- gaseous IrCp2, name: bis(cyclopentadienyl)iridium: ωB97M-V without VV10//ωB97X-D3(BJ) (remark: not checked against measurements) rotationally averaged electronic polarisability in the static limit 21.4 Å3
- gaseous Zr(NEtMe), name: (ethylmethylamido)zirconium: ωB97M-V without VV10//ωB97X-D3(BJ) (remark: not checked against measurements; a ground state's spin is unsure) rotationally averaged electronic polarisability in the static limit 24.4 Å3
- gaseous HfCl3(OPh), name: trichloro(phenoxo)hafnium: ωB97M-V without VV10//ωB97X-D3(BJ) (remark: not checked against measurements) rotationally averaged electronic polarisability in the static limit 23.4 Å3
- gaseous B(vinyl)Cl2, name: dichloro(vinyl)borane: ωB97M-V without VV10//ωB97X-D3(BJ) (remark: not checked against measurements) rotationally averaged electronic polarisability in the static limit 10.1 Å3
- gaseous Sn(tBu)(NMe2)3, name: (tert-butyl)tris(dimethylamido)tin: ωB97M-V without VV10//ωB97X-D3(BJ) (remark: not checked against measurements) rotationally averaged electronic polarisability in the static limit 28.4 Å3
- gaseous MoO2(NMe2), name: (dimethylamido)dioxomolybdenum: ωB97M-V without VV10//ωB97X-D3(BJ) (remark: not checked against measurements) rotationally averaged electronic polarisability in the static limit 12.2 Å3
- gaseous Mo(cod)(CO)4, name: tetracarbonyl(1,5-cyclooctadiene)molybdenum: ωB97M-V without VV10//ωB97X-D3(BJ) (remark: not checked against measurements) rotationally averaged electronic polarisability in the static limit 28.7 Å3
- gaseous ZrCpH, name: (cyclopentadienyl)hydridozirconium: ωB97M-V without VV10//ωB97X-D3(BJ) (remark: not checked against measurements) rotationally averaged electronic polarisability in the static limit 18.0 Å3
- gaseous Cu(acac)(SMe2), name: (acetylacetonato)(dimethyl sulfide)copper: ωB97M-V without VV10//ωB97X-D3(BJ) (remark: not checked against measurements) rotationally averaged electronic polarisability in the static limit 21.3 Å3
- gaseous CuCp(NCMe), name: (acetonitrile)(cyclopentadienyl)copper: ωB97M-V without VV10//ωB97X-D3(BJ) (remark: not checked against measurements) rotationally averaged electronic polarisability in the static limit 17.2 Å3
- gaseous SiH2(NiPr2), name: (diisopropylamido)dihydridosilicon: ωB97M-V without VV10//ωB97X-D3(BJ) (remark: not checked against measurements) rotationally averaged electronic polarisability in the static limit 17.5 Å3
- gaseous LaOCl, name: chlorooxolanthanum: ωB97M-V without VV10//ωB97X-D3(BJ) (remark: not checked against measurements) rotationally averaged electronic polarisability in the static limit 8.36 Å3
- gaseous RuO2I2, name: diiododioxoruthenium: ωB97M-V without VV10//ωB97X-D3(BJ) (remark: not checked against measurements) rotationally averaged electronic polarisability in the static limit 16.6 Å3
- gaseous WO2Cl, name: chlorodioxotungsten: ωB97M-V without VV10//ωB97X-D3(BJ) (remark: not checked against measurements) rotationally averaged electronic polarisability in the static limit 8.52 Å3
- gaseous [TaF5]2, name: tantalum pentafluoride dimer: ωB97M-V without VV10//ωB97X-D3(BJ) (remark: not checked against measurements) rotationally averaged electronic polarisability in the static limit 11.6 Å3
- gaseous Ru(CO)4(PMe3), name: tetracarbonyl(trimethylphosphine)ruthenium: ωB97M-V without VV10//ωB97X-D3(BJ) (remark: not checked against measurements) rotationally averaged electronic polarisability in the static limit 23.7 Å3
- gaseous BeS, name: beryllium monosulfide: ωB97M-V without VV10//ωB97X-D3(BJ) (remark: not checked against measurements) rotationally averaged electronic polarisability in the static limit 7.46 Å3
- gaseous SiCl3(OSiMe3), name: trichloro(trimethylsiloxy)silane: ωB97M-V without VV10//ωB97X-D3(BJ) (remark: not checked against measurements) rotationally averaged electronic polarisability in the static limit 18.7 Å3
- gaseous In(O2CH)2, name: bis(formato)indium: ωB97M-V without VV10//ωB97X-D3(BJ) (remark: not checked against measurements) rotationally averaged electronic polarisability in the static limit 10.7 Å3
- gaseous TaO(NH2)2, name: diamidooxotantalum: ωB97M-V without VV10//ωB97X-D3(BJ) (remark: not checked against measurements) rotationally averaged electronic polarisability in the static limit 9.83 Å3
- gaseous PbS2, name: lead disulfide: ωB97M-V without VV10//ωB97X-D3(BJ) (remark: not checked against measurements) rotationally averaged electronic polarisability in the static limit 13.4 Å3
- gaseous Hf(SiH3)4, name: tetrakis(silyl)hafnium: ωB97M-V without VV10//ωB97X-D3(BJ) (remark: not checked against measurements) rotationally averaged electronic polarisability in the static limit 26.8 Å3
- gaseous Se(NMe2), name: (dimethylamido)selenium: ωB97M-V without VV10//ωB97X-D3(BJ) (remark: not checked against measurements) rotationally averaged electronic polarisability in the static limit 10.2 Å3
- gaseous NiOBr, name: bromooxonickel: ωB97M-V without VV10//ωB97X-D3(BJ) (remark: not checked against measurements) rotationally averaged electronic polarisability in the static limit 8.06 Å3
- gaseous Ti(NH2)(NMe2)2, name: amidobis(dimethylamido)titanium: ωB97M-V without VV10//ωB97X-D3(BJ) (remark: not checked against measurements) rotationally averaged electronic polarisability in the static limit 18.3 Å3
- gaseous AsPhCl2, name: dichloro(phenyl)arsine: ωB97M-V without VV10//ωB97X-D3(BJ) (remark: not checked against measurements) rotationally averaged electronic polarisability in the static limit 19.3 Å3
- gaseous MoF4(OH), name: tetrafluoro(hydroxo)molybdenum: ωB97M-V without VV10//ωB97X-D3(BJ) (remark: not checked against measurements) rotationally averaged electronic polarisability in the static limit 7.00 Å3
- gaseous Ge(O)Me2, name: dimethyloxogermanium: ωB97M-V without VV10//ωB97X-D3(BJ) (remark: not checked against measurements) rotationally averaged electronic polarisability in the static limit 8.79 Å3
- gaseous RhMe(CO), name: carbonyl(methyl)rhodium: ωB97M-V without VV10//ωB97X-D3(BJ) (remark: not checked against measurements) rotationally averaged electronic polarisability in the static limit 9.73 Å3
- gaseous CuI2, name: copper diiodide: ωB97M-V without VV10//ωB97X-D3(BJ) (remark: not checked against measurements) rotationally averaged electronic polarisability in the static limit 31.9 Å3
- gaseous RuFCl, name: chlorofluororuthenium: ωB97M-V without VV10//ωB97X-D3(BJ) (remark: not checked against measurements) rotationally averaged electronic polarisability in the static limit 7.10 Å3
- gaseous IrMe, name: methyliridium: ωB97M-V without VV10//ωB97X-D3(BJ) (remark: not checked against measurements) rotationally averaged electronic polarisability in the static limit 8.91 Å3